* PdGeS2Se (C2/m), Te substituting for S (2-fold site), 1 in 12: MACE-MPA-0 (machine-learned potential) (remark: doubtful: it includes the strain energy of another functional's geometry) substitution energy 0.40 eV
* In3Mg2Pd2 (C2/m), (110) surface plane, 7.8 Å thick: HSE06 hybrid DFT theoretical band gap 0.00 eV
* ScZr3N (Pm-3m), neutral Sc vacancy, 35-atom cell, from the pure elements: HSE06 hybrid DFT (remark: doubtful: it includes the strain energy of another functional's geometry) formation energy 2.43 eV
* As2BaNbNi (I-4m2), substitutional phosphorus on the arsenic site, 1 out of 10: HSE06 hybrid DFT density of states within about 0.4 eV of the Fermi level 0.500 states/eV per atom
* ordered Sn0.5Ge0.5Se2 (P21/m), freestanding sheet, thickness 1 layer: HSE06+D3 mean distance to the nearest neighbour 2.581 Å, height between the outermost atoms 3.198 Å, lattice constant a 3.700 Å, lattice constant b 12.79 Å
* Co2MoSi3Ti3 (Amm2), substitutional niobium on the titanium site (site 2 of 2), 1 out of 12: GGA-PBEsol density of states within about 0.4 eV of the Fermi level 0.569 states/eV per atom
* Al3NiRh2 (P4/mmm), (110) surface plane, 6.3 Å thick: GGA-PBEsol work function 4.88 eV
* MoO6V2 (P42/mnm), (100) surface plane, 7.0 Å thick: PET-OMat-S (machine-learned potential) surface energy 1.14 J/m²
* TiMoAl4 (I-4m2), V substituting for Mo, 1 in 4: HSE06 hybrid DFT substitution energy -0.30 eV
* Mo4Ni3 (Cmmm): v2-sregTM (remark: doubtful: the cells may be in different spin or electronic states, so their differences needn't come from the stated change) density of states within about 0.4 eV of the Fermi level 1.134 states/eV per atom
* Au3Pd8 (C2/m), substitutional silver on the gold site (next to 12 Pd), 1 out of 9: MACE-MPA-0 (machine-learned potential) substitution energy 0.14 eV
* Y2RuIr3Si4 (P-4m2), Ge substituting for Si (site 2 of 3), 1 in 16: HSE06 hybrid DFT substitution energy 0.66 eV
* ordered YTe0.5Se0.5 (P4mm), neutral yttrium vacancy (next to 4 Se and 2 Te), 32-atom supercell, referenced to the pure elements: OFR2 (remark: doubtful: it includes the strain energy of another functional's geometry) formation energy 1.22 eV
* HfFeNi4 (R3m): PET-OMat-S (machine-learned potential) transverse speed of sound in a polycrystal 2.740 km/s, elastic Debye temperature 392.1 K
* In2PdSc, (001) surface slab, roughly 11 angstroms thick, using the ordered phase's crystallographic axes, outermost indium atoms replaced by aluminum: BEEF-vdW work function 4.28 eV
* Cd2SeTe (Cm): PBEsol0 theoretical band gap 1.55 eV
* CaGeSr (P-62m): HSE06 hybrid DFT theoretical smallest direct gap 0.267 eV
* RhSc3 (Pnma), (010) surface plane, 12.6 Å thick: HSE06 hybrid DFT work function 2.97 eV
* TaTi5 (P-62m), (10-10) surface plane, 13.0 Å thick: r2SCAN meta-GGA (remark: doubtful: it includes the strain energy of another functional's geometry) surface energy 1.93 J/m²
* Cu3Pt (I4/mmm), (100) surface plane, 3.7 Å thick: MEAM (force field) surface energy 1.63 J/m²
* HfZrTi2Se8, sheet: DFT-LDA (remark: doubtful: it includes the strain energy of another functional's geometry) energy of mixing from HfTiSe4 and ZrTiSe4 as such sheets 0.114 meV/atom
* Sr4MnRe3Si4 (I-42m): N12 (remark: not the ground state) net magnetic moment 0.28 μB per atom
* scheelite-type BaWO4 (I41/a), Re substituting for W, 1 in 4: DD-RSH-CAM (remark: doubtful) theoretical widest gap near the Fermi level 3.859 eV
* Sr2NiCu (R3m), (11-20) surface, 6.2 Å film: r2SCAN meta-GGA density of states within about 0.2 eV of the Fermi level 0.812 states/eV per atom